compound  space group  case  functional  remark  Fermi-level DOS normalized per conductor atom [states/(eV atom)]
Ir  Fm-3m  freestanding 1.09 nm thick membrane with (110) surface orientation, made, slab of 8 atomic layers, ordered O adlayer (9.5 atoms/nm²) on the top surface  RPBE on rescaled r2SCAN geometries  -  1.30
Rh  Fm-3m  free-standing 1.21 nm thick (110) film, 9 atomic layers, with 9.8 O atoms/nm² adsorbed in an ordered layer on the top face  RPBE on rescaled r2SCAN geometries  functionals differ widely on its moments  1.80